## zinc-blende aluminium arsenide [F-43m], W incorporated on the Al sublattice
DD-RSH-CAM results
emission bandwidth at 300 K for hole capture by a center of charge 0: 0.27 eV

## Si2CN4 [Aea2], interstitial Mg
DD-RSH-CAM results
remark: a lower state may be missing; the carriers may be the host's own; this method missed its lab check on levels
emission bandwidth at 300 K for hole capture by a center of charge +1: 1.23 eV

## 3C-carborundum, Cu incorporated on the Si sublattice
HSE06 results
remark: this method missed its lab check on levels
emission bandwidth at 300 K for hole capture by a center of charge -1: 0.35 eV

## ordered Ga0.125Al0.875N [Cm], Fe incorporated on the Ga sublattice, chemically ordered alloy
DD-RSH-CAM results
remark: this method missed its lab check on levels
emission bandwidth at 300 K for hole capture by a center of charge -1: 0.64 eV

## zinc-blende ZnSe [F-43m], Ge on Se's site
HSE06 results
emission bandwidth at 300 K for hole capture by a center of charge -1: 0.36 eV

## tetragonal germanium(IV) oxide, Ti incorporated on the Ge sublattice
DD-RSH-CAM results
remark: this method missed its lab check on levels
emission bandwidth at 300 K for hole capture by a center of charge -1: 0.72 eV

## B-Ta2O5 [C2/c], Cr on Ta's site
HSE06 results
remark: this method missed its lab check on levels
300 K emission peak width (FWHM) for capture of a CBM electron by the -1 charge state: 0.81 eV

## ScAl7N8 [Cm], Mo on Al's site, an ordered alloy, on the 2a site with 4 N neighbours at a mean 1.91 Å
HSE06 results
emission bandwidth at 300 K for hole capture by a center of charge 0: 0.64 eV

## ordered In0.125Al0.875N [Cm], C incorporated on the N sublattice, chemically ordered alloy, 2a site, 4 Al neighbors, mean bond length 1.92 Å
DD-RSH-CAM results
remark: this method missed its lab check on levels
300 K emission peak width (FWHM) for capture of a CBM electron by the 0 charge state: 0.61 eV

## β-trisilicon tetranitride [P6_3/m], Pd incorporated on the Si sublattice
DD-RSH-CAM results
300 K emission peak width (FWHM) for capture of a CBM electron by the -1 charge state: 0.66 eV

## alpha-beryllium monoxide, vanadium incorporated on the Be sublattice
DD-RSH-CAM results
remark: this method missed its lab check on levels
emission bandwidth at 300 K for hole capture by a center of charge 0: 0.90 eV

## wurtzite cadmium(II) selenide [P6_3mc], Mo incorporated on the Cd sublattice
HSE06 results
emission bandwidth at 300 K for hole capture by a center of charge +1: 0.37 eV

## α-aluminium trifluoride [R-3c], Si incorporated on the F sublattice
HSE06 results
remark: a charge may not be stable
300 K emission peak width (FWHM) for capture of a CBM electron by the +2 charge state: 0.91 eV

## α-quartz silicon(IV) oxide, Al incorporated on the Si sublattice
DD-RSH-CAM results
remark: a lower state may be missing; this method missed its lab check on levels
300 K emission peak width (FWHM) for capture of a CBM electron by the 0 charge state: 1.00 eV

## cubic scandium sesquioxide [Ia-3], Li interstitial
DD-RSH-CAM results
remark: a lower state may be missing; the carriers may be the host's own; this method missed its lab check on levels
emission bandwidth at 300 K for hole capture by a center of charge 0: 0.74 eV

## CuAu-ordered GaAlAs2 [P-4m2], P on Al's site, an ordered alloy
HSE06 results
remark: a charge may not be stable
300 K emission peak width (FWHM) for capture of a CBM electron by the +2 charge state: 0.25 eV

## cubic yttrium sesquioxide [Ia-3], Ba incorporated on the Y sublattice, Wyckoff 8a site, 6-fold coordinated by O, mean neighbour distance 2.28 Å
HSE06 results
remark: not checked against measurements
300 K emission peak width (FWHM) for capture of a CBM electron by the 0 charge state: 0.71 eV

## cubic boron monoarsenide, Cu incorporated on the B sublattice
DD-RSH-CAM results
remark: this method missed its lab check on levels
300 K emission peak width (FWHM) for capture of a CBM electron by the 0 charge state: 0.25 eV

## 2H-moly disulfide [P6_3/mmc], I incorporated on the S sublattice
HSE06 results
remark: this method missed its lab check on levels
emission bandwidth at 300 K for hole capture by a center of charge 0: 0.22 eV

## tetragonal perovskite lead(II) titanate, Co interstitial
DD-RSH-CAM results
remark: a lower state may be missing; this method missed its lab check on levels
emission bandwidth at 300 K for hole capture by a center of charge +1: 0.70 eV

## rock-salt magnesium monoxide, As incorporated on the O sublattice
DD-RSH-CAM results
remark: this method missed its lab check on levels
emission bandwidth at 300 K for hole capture by a center of charge -1: 0.72 eV

## ordered Hf0.5Zr0.5O2 [P2_1], C incorporated on the Zr sublattice, chemically ordered alloy
DD-RSH-CAM results
remark: a charge may not be stable
300 K emission peak width (FWHM) for capture of a CBM electron by the +1 charge state: 0.76 eV

## B-diniobium pentoxide, H interstitial
DD-RSH-CAM results
remark: a lower state may be missing; not checked against measurements
emission bandwidth at 300 K for hole capture by a center of charge 0: 0.70 eV

## alpha-germanium(II) telluride, Co interstitial
DD-RSH-CAM results
remark: a lower state may be missing; this method missed its lab check on levels
emission bandwidth at 300 K for hole capture by a center of charge +1: 0.19 eV

## anatase (titanium(IV) oxide), vanadium incorporated on the Ti sublattice
DD-RSH-CAM results
remark: this method missed its lab check on levels
300 K emission peak width (FWHM) for capture of a CBM electron by the +1 charge state: 0.76 eV

## normal spinel magnesium aluminium oxide, Be incorporated on the Al sublattice
HSE06 results
remark: a lower state may be missing; not checked against measurements
300 K emission peak width (FWHM) for capture of a CBM electron by the 0 charge state: 0.81 eV

## wurtzite aluminium nitride [P6_3mc], Hf incorporated on the Al sublattice
DD-RSH-CAM results
remark: a lower state may be missing; this method missed its lab check on levels
emission bandwidth at 300 K for hole capture by a center of charge 0: 0.69 eV

## cubic SrTiO3 [Pm-3m], interstitial Co
DD-RSH-CAM results
remark: a lower state may be missing; this method missed its lab check on levels
300 K emission peak width (FWHM) for capture of a CBM electron by the +3 charge state: 0.90 eV

## Ta3N5 [Cmcm], interstitial Cu
DD-RSH-CAM results
remark: a lower state may be missing; this method missed its lab check on levels
300 K emission peak width (FWHM) for capture of a CBM electron by the +2 charge state: 0.53 eV

## C-type dysprosium sesquioxide, C incorporated on the O sublattice
DD-RSH-CAM results
remark: a charge may not be stable
emission bandwidth at 300 K for hole capture by a center of charge +3: 0.95 eV

## rhombohedral BaTiO3 [R3m], B on O's site
DD-RSH-CAM results
remark: an unsure finite-size correction
emission bandwidth at 300 K for hole capture by a center of charge +4: 0.75 eV

## α-germanium(II) selenide [Pnma], Ni interstitial
HSE06 results
remark: a lower state may be missing; this method missed its lab check on levels
emission bandwidth at 300 K for hole capture by a center of charge 0: 0.33 eV